Simulation summary

Within B3LYP-D4/C-PCM, the second intermediate in the aqueous cleavage of the B-O bond of B(OH)2-OSi(OH)3 (a cluster model of borosilicate glass) by HF with acetic acid (3 further explicit waters, etchant at 1 mol/L, its parts already together, associative path; at this point: adduct) is found to have a B–O distance to the leaving group of 1.419 Å, a d(B–F) of the new bond of 1.414 Å and a bond angle between the newly attached and departing groups of 112 °.
the intermediate in the aqueous cleavage of the B-O bond of [B(OH)F2-OSiH3]⁻ (a cluster model of borosilicate glass) by acid hydrolysis with H3O⁺ (3 further explicit waters, etchant at 1 mol/L, dissociative path; at this point: with the bond broken and nothing in its place) was studied in B3LYP-D4/C-PCM, where its B–O distance to the leaving group equals 2.552 Å.
the first transition state in the aqueous cleavage of the B-O bond of [B(OH)3-OSiH3]⁻ (a cluster model of borosilicate glass) by water (helped by H3PO4) (3 further explicit waters, etchant at 1 mol/L, dissociative path; at this point: B-O breaks and 2 H transfers) was studied in B3LYP-D4/C-PCM, where its B–O distance to the leaving group equals 1.596 Å and its magnitude of the imaginary wavenumber equals 669 cm⁻¹.
Within B3LYP-D4/C-PCM, the first transition state in the aqueous cleavage of the B-O bond of BF2-OSi(OH)3 (a cluster model of borosilicate glass) by HF (3 further explicit waters, etchant at 1 mol/L, associative path; at this point: B-F forms and H transfer) is found to have a B–O distance to the leaving group of 1.344 Å, a magnitude of the imaginary wavenumber of 95 cm⁻¹, a r(B–F, forming) of 2.216 Å and an entering group–reaction centre–leaving group angle of 98 °.
Within B3LYP-D4/C-PCM, the third transition state in the aqueous cleavage of the B-O bond of B(OH)2-OSi(OH)3 (a cluster model of borosilicate glass) by water (3 further explicit waters, in pure water, associative path; at this point: B-O breaks and H transfer) is found to have a B–O distance to the leaving group of 1.575 Å and a magnitude of the imaginary wavenumber of 570 cm⁻¹.